Task: estimate the r2SCAN meta-GGA result for Al substituting for Pb (site 2 of 4) in Pb4SnSe4Te (Cm) (1 in 12).
Answer: lattice constant a 7.584 Å, lattice constant b 4.360 Å, lattice constant c 17.95 Å, mean distance from the doped site to its 6 nearest neighbours 2.674 Å and change in volume per atom -2.159 %

Q: What does rMS-RPBEl give for the (110) surface plane of cubic ScTiIrNi (F-43m) (thickness t = 10.9 Å)?
A: The density of states within about 0.2 eV of the Fermi level is 0.750 states/eV per atom.

Task: estimate the SevenNet-l3i5 (machine-learned potential) result for the (0001) surface plane of trigonal YF3 (P-3c1) (thickness t = 10.4 Å).
Answer: surface energy 0.5 J/m²

Q: What does DFT (PBEsol) give for CrCo3Rh5 (Imm2) (remark: doubtful)?
A: The density of states within about 0.4 eV of the Fermi level is 1.274 states/eV per atom, the spin polarisation near the Fermi level is -19.63 %, the largest spin moment on one atom is 1.208 μB and the energy of mixing from CrRh8 and CrCo8 in the I4/mmm structure is 29.85 meV/atom.

Q: What does HSE06 hybrid DFT give for a neutral Al vacancy (next to 11 Al and 1 In) in tetragonal InAl8 (I4/mmm) (27-atom supercell, Al-rich conditions) (remark: doubtful: it includes the strain energy of another functional's geometry)?
A: The formation energy is 0.3 eV.

Task: estimate the HSE06 hybrid DFT result for the (110) surface of Hf4ZrC2N3 (I4mm) (6.8 Å film).
Answer: calculated band gap 0.0 eV

Task: estimate the HSE06+D3(BJ) result for an ultrathin sheet of monoclinic MnCoO4 (C2/m) (3-layer stack).
Answer: largest spin moment on one atom 2.803 μB

Task: estimate the r2SCAN+D3(BJ)-ATM result for Sn incorporated on the In sublattice (site 1 of 7) in a sheet of In7GaSe5S3 (on 1 of 14 sublattice sites).
Answer: substitution energy 1.6 eV